Calculations on the CsCl-type NiAl(110) / one sheet of graphene / CsCl-type NiAl(110) junction (listed from the bottom up, matched at 8:18:8 surface cells, strained by up to 1.4%, close-packed rows parallel, taking the sheet's zigzag rows) with r2SCAN+rVV10 (remark: an idealized interface; a lower structure may exist) yield a net Bader charge of the lower NiAl layer normalised by area of 0.2 e/nm², a net Bader charge per area of the graphene of -0.3 e/nm² and a net areal Bader charge of the upper NiAl layer of 0.2 e/nm².

Calculations on the CsCl-type NiAl(110) / Ta-terminated rock-salt TaN(111) (3 atomic planes) / CsCl-type NiAl(110) junction (listed from the bottom up, matched at 8:11:8 surface cells, strained by up to 2.4%, each crystal's close-packed rows turned from the last one's by 8° then 8°) with r²SCAN (remark: an idealized interface) yield a net Bader charge of the lower NiAl layer normalised by area of -1.2 e/nm², a Q_Bader/A of the TaN of 2.4 e/nm² and a net areal Bader charge of the upper NiAl layer of -1.2 e/nm².